| formula | space group | case | functional | longest Pd–neighbour distance in the first coordination sphere [Å] | out-of-plane strain normal to (010) [%] |
|---|---|---|---|---|---|
| PdRuCo₈ | P2/m | -2% equibiaxial strain in (010) | GGA-PBEsol | 2.568 | 1.485 |